{"compound": "hafnon (hafnium(IV) silicate)", "system": "point defect W_i, with the pure elements as reservoirs", "method": "DFT-HSE06", "remark": "a lower state may be missing; a hybrid suits this metal reservoir poorly; not checked against measurements", "defect formation energy at the valence band maximum (q = 0) [eV]": 9.80, "defect formation energy at the valence band maximum (q = -1) [eV]": 15.16, "defect formation energy at the valence band maximum (q = -2) [eV]": 20.68, "defect formation energy at the valence band maximum (q = -4) [eV]": 33.06}
{"compound": "TiSi2", "space_group": "Cmcm", "system": "off-center N on Si's site, the 4c Si site whose nearest neighbor is Si at 2.51 Å", "method": "DFT-r2SCAN", "remark": "not checked against measurements", "ΔEf relative to the most stable N site (Ti-rich limit set by E_f = 0 for a native defect) [eV]": 0.94, "ΔEf relative to the most stable N site (Si-rich limit set by E_f = 0 for a native defect) [eV]": 2.47, "ΔEf relative to the most stable N site (midpoint chemical potentials) [eV]": 0.94}
{"compound": "gaseous Se2", "system": "name: diselenium", "method": "B2GP-PLYP-D3(BJ)//ωB97X-D3(BJ)", "remark": "not checked against measurements", "ionisation energy (vertical) [eV]": 8.76, "adiabatic ionisation energy [eV]": 8.79, "vertical electron affinity [eV]": 1.66, "vertical electron detachment energy of the anion [eV]": 1.89}
{"compound": "ruthenium monoaluminide", "space_group": "Pm-3m", "system": "shear displacement by [001] across the (110) plane, under 2% tensile biaxial strain in the plane", "method": "RPBE on r2SCAN geometries", "remark": "not checked against measurements", "γus (normal relaxation only) [mJ/m²]": 1094}
{"compound": "N on O's site in amorphous InGaZnO4", "system": "at an O site originally bonded to Ga at 1.89 Å, Zn at 2.02 Å, In at 2.18 Å, Fermi level at the conduction band minimum, against ½N2 and ½O2", "method": "HISS", "remark": "a learned potential made the glass; not checked against measurements, and a related check on crystals missed; one site in one model", "E_form, charge state +1 [eV]": 6.43, "E_form, charge state -1 [eV]": 3.39}
{"compound": "clean Cu(111) surface", "system": "bis(ethylcyclopentadienyl)ruthenium adsorbed on a full inhibitor layer of acetylacetone (enol) (bound by Hacac → C5H7O2* + ½ H2; 2.7 per nm²), less one molecule per cell,, 1.48 nm² cell", "method": "transition-state theory on optB88-vdW//r2SCAN+rVV10", "remark": "not checked against measurements; the inhibitors move aside, over an unknown barrier; with estimated vibrations", "activation energy for molecular desorption from the Arrhenius equation at 250 °C [eV]": 1.00, "log10 k_des (k_des in s⁻¹) for desorption of the intact molecule at 150 °C": 6.3, "log10 k_des (k_des in s⁻¹) for desorption of the intact molecule at 250 °C": 8.6, "log10 k_des (k_des in s⁻¹) for desorption of the intact molecule at 350 °C": 10.1}
{"compound": "Zr4NiP (zirconium nickel phosphide)", "space_group": "P4/mcc", "system": "r2SCAN structure", "method": "DFT-PBEsol", "specific Sharvin conductance, (001) plane [×10¹⁵ S/m²]": 0.445, "specific Sharvin conductance, (100) plane [×10¹⁵ S/m²]": 0.381, "specific Sharvin conductance, (110) plane [×10¹⁵ S/m²]": 0.383, "specific Sharvin conductance, (101) plane [×10¹⁵ S/m²]": 0.447, "specific Sharvin conductance, (111) plane [×10¹⁵ S/m²]": 0.439}
{"compound": "hexagonal boron nitride", "system": "point defect Mo_i", "method": "r2SCAN+rVV10 with HSE06 band edges", "remark": "a lower state may be missing; a further charge may be stable; a charge may not be stable", "lowest charge state that is stable [e]": -2}
{"compound": "solid Cu(C9H15N2)2 (C9H15N2 has SMILES CCN=C(C)C=C1CCC[N-]1)", "system": "molecular crystal, space group C2/c, 2 formula units per primitive cell", "method": "r2SCAN-D4//rev-vdW-DF2", "remark": "the same calculation in rev-vdW-DF2 missed its lab check on differences between like compounds; melting and decomposition are ignored; this method overstates metal-organics' vapor pressures, on average over tenfold", "log10 of the vapor pressure in Pa at 25 °C": -3.1, "log10 of the vapor pressure in Pa at 125 °C": 2.3, "log10 of the vapor pressure in Pa at 175 °C": 4.1, "log10 of the vapor pressure in Pa at 225 °C": 5.5, "subl. temp. (VP = 1 mmHg) [K]": 394}
{"compound": "InI + F⁻ channel of DEA to gaseous InFI", "method": "PBE0-D3(BJ)//ωB97X-D3(BJ)", "remark": "not checked against measurements", "thermodynamic threshold (T = 0 K) [eV]": -0.38}
{"compound": "the gas-phase reaction CF2O → CFO + F", "method": "rev-vdW-DF2//PBE0-D3(BJ)", "reaction enthalpy at 298 K [kJ mol⁻¹]": 522.7}
{"compound": "H at a subsurface interstitial site of the Al/Rh-terminated RhAl(110) surface", "system": "1.3 H atoms/nm², most stable site up to 2.15 Å deep", "method": "r2SCAN+rVV10 on rescaled rev-vdW-DF2 geometries", "remark": "the same calculation in rev-vdW-DF2 missed its lab check on pure metals", "reaction energy ΔE for 1/2 H2(g) → absorbed H (ΔE < 0 exothermic) [eV]": 0.74, "energy with respect to surface-adsorbed H [eV]": 1.30}